## KLaTi2O6 in C2/m, uniaxial strain ∥ [010]: -2%
r2SCAN results
lowest q = 0 optical phonon frequency ν_opt (minus sign if imaginary): 45.80 cm^-1
relative permittivity εr (electronic contribution, averaged over directions): 3.506
zero-frequency electronic refractive index (directional average): 1.873

## Ti3S in R-3c
rev-vdW-DF2 results
remark: without LO-TO splitting
highest phonon wavenumber at q = 0 (without LO–TO splitting): 491 cm^-1